When Pb3S2Se [Immm] is calculated with r2SCAN, the formation energy is -0.68 eV/atom.
When SrThBr6 [C2/m] is calculated with PET-MAD-S 1.6+D3(BJ) (machine-learned potential), the formation energy is -2.32 eV/atom.
We ran MACE-MPA-0+D3(BJ) (machine-learned potential) on InIBr2 [Cm] and found that its formation energy is -1.05 eV/atom.
When ZrRh2Cu [P4/mmm] is calculated with HSE06, the formation energy is -0.77 eV/atom.
When VSi5C6 [P3m1] is calculated with HSE06, the formation energy is -0.19 eV/atom.
We ran LDA on InVO4 [Cmcm] and found that its formation energy is -2.28 eV/atom.
When BaMgPt2Si [I-4m2] is calculated with LDA, the formation energy is -0.78 eV/atom.
We ran PBEsol+D3(BJ) on LaAgTe [P4/nmm] (remark: doubtful: it includes the strain energy of another functional's geometry) and found that its formation energy is -0.78 eV/atom.
When RhCu [R-3m] is calculated with RPA@r2SCAN, the formation energy is 0.05 eV/atom.
We ran RPA@r2SCAN on HfSnS2Te2 [P3m1] (remark: doubtful: it includes the strain energy of another functional's geometry) and found that its formation energy is -0.60 eV/atom.
We ran MS0 on B3PAsSb [Imm2] and found that its formation energy is -0.01 eV/atom.
When Ti3WNi2 [P4/mmm] is calculated with MACE-MPA-0 (machine-learned potential), the formation energy is -0.26 eV/atom.
We ran r2SCAN on YHfSb [P4/nmm] and found that its formation energy is -0.86 eV/atom.
We ran PET-MAD-S 1.6 (machine-learned potential) on BeGePAs [I2_12_12_1] and found that its formation energy is -0.28 eV/atom.
When Co8Al3C [P422] is calculated with PET-OMat-S (machine-learned potential), the formation energy is 0.14 eV/atom.
We ran r2SCAN+SOC on Pb4SSe2Te [R3m] (remark: doubtful: it includes the strain energy of another functional's geometry) and found that its formation energy is -0.52 eV/atom.
When Rb2Li2SSe [P4mm] is calculated with r2SCAN, the formation energy is -1.40 eV/atom.
We ran PBEsol on KCuS [P6_3/mmc] and found that its formation energy is -0.72 eV/atom.
When Ba2CuO2F2 [I4/mmm] is calculated with r2SCAN+D3(BJ), the formation energy is -2.87 eV/atom.
When Mg2SnSiO6 [C2/m] is calculated with PBEsol, the formation energy is -2.36 eV/atom.
When Au2InSn3 [P-4m2] is calculated with MACE-MPA-0 (machine-learned potential), the formation energy is -0.17 eV/atom.
When MgTi4SnC2 [P-6m2] is calculated with r2SCAN, the formation energy is -0.71 eV/atom.
We ran r2SCAN+SOC on KTlH2F4 [I422] and found that its formation energy is -2.10 eV/atom.
We ran PET-MAD-S 1.6 (machine-learned potential) on WMoN2 [P3m1] and found that its formation energy is -0.21 eV/atom.